Computed values

Compound  System  Method  Remark  Result
amorphous In-Ga-Zn oxide (In:Ga:Zn = 1:4:1)  O atom (bonded to 1 Ga and 2 Zn; 3.62 Å from the defect) at interstitial H (charge -1; as H on metal; nearest metals In at 1.8 Å, Ga at 2.2 Å, Ga at 2.5 Å, Ga at 2.7 Å and In at 2.8 Å)  r²SCAN  such values missed their lab check; a learned potential made the glass; usually not the lowest form at this charge; includes a lasting rearrangement of the glass  ¹⁷O C_Q 3.80 MHz; asymmetry ηQ of the quadrupole coupling tensor 0.45
amorphous In-Ga-Zn oxide (In:Ga:Zn = 3:1:1)  O atom (bonded to 2 In and 1 Ga at 1.94 to 2.12 Å), defect-free, quenched sample 7  r²SCAN with semicore states  such values missed their lab check; a learned potential made the glass  ¹⁷O C_Q 3.96 MHz
amorphous multicomponent oxide with In, Ga and Zn cations in a mole ratio of 3:2:1  O atom (bonded to 2 In and 2 Ga; 3.87 Å from the defect) at an O vacancy with one H 2.0 Å away (charge -1; as H on metal; the missing O was bonded to 3 In and 1 Ga; the metals nearest to the vacant site are Ga at 1.8 Å, In at 1.8 Å, In at 2.2 Å, In at 2.4 Å and Ga at 3.8 Å)  r²SCAN  such values missed their lab check; a learned potential made the glass; it may ionize in a larger cell; metals trap two of the electrons, and in HSE06 such forms are almost never as stable as charge +1  ¹⁷O C_Q 2.55 MHz; asymmetry ηQ of the quadrupole coupling tensor 0.75
amorphous In-Zn oxide (In:Zn = 2:1)  O atom (bonded to 3 In and 1 Zn; 2.74 Å from the defect) at an O vacancy with one H 2.5 Å away (charge -1; as H on metal; the missing O was bonded to 4 In; the metals nearest to the vacant site are In at 1.6 Å, In at 1.9 Å, In at 2.4 Å, In at 2.6 Å and Zn at 3.6 Å)  r²SCAN  such values missed their lab check; a learned potential made the glass; it may ionize in a larger cell; metals trap two of the electrons, and in HSE06 such forms are almost never as stable as charge +1  ¹⁷O C_Q -3.05 MHz; asymmetry ηQ of the quadrupole coupling tensor 0.64